rhombohedral Al<sub>4</sub>As<sub>2</sub>Se<sub>3</sub> (space group R-3m, No. 166)
functional: r²SCAN+rVV10
formation energy: -0.70 eV per atom

NbMoO4 (space group Cmmm)
functional: r²SCAN+U
formation energy: -2.58 eV per atom